Simulation summary

Within r2SCAN+SOC, v(Bi)⁰ (site 3 of 3) in Bi₂Sc₃Se in C2/m (36-atom cell, μi = μi(pure element)) (remark: doubtful: it includes the strain energy of another functional's geometry) is found to have a formation energy E_f of 2.84 eV.
Within DFT (r2SCAN), v(Rh)⁰ in ZnRh₃La₂ in R3̄m (24-atom cell, μi = μi(pure element)) is found to have a formation energy E_f of 1.82 eV.
V(Ru)⁰ in Ga₃Rh₂Ru in P3̄m1 (36-atom cell, μi = μi(pure element)) was studied in DFT-PBEsol, where its formation energy E_f equals 0.73 eV.
V(Fe)⁰ (site 2 of 4) in Fe₈Ta₃Mg in Cm (36-atom cell, μi = μi(pure element)) was studied in PET-OMat-S (machine-learned potential), where its formation energy E_f equals 2.08 eV.
Within DFT-PBEsol, Feᵢ⁰ in FeRbS₂O₈ in P3̄ (36-atom cell, μi = μi(pure element)) (remark: not the ground state) is found to have a formation energy E_f of 1.77 eV.
Within DFT-PBEsol, Bᵢ⁰ in MoBa₂O₄ in I4/mmm (35-atom cell, μi = μi(pure element)) is found to have a formation energy E_f of 6.69 eV.
A neutral Al-on-Fe antisite in FeGaAl in I4mm (27-atom cell, from the pure elements) was studied in AM05 (remark: doubtful: it includes the strain energy of another functional's geometry), where its formation energy E_f equals 1.71 eV.
A neutral As vacancy (site 3 of 4) in Ga8As5Sb3 in Pmm2 (32-atom cell, from the pure elements) was studied in DFT (r2SCAN), where its formation energy E_f equals 3.61 eV.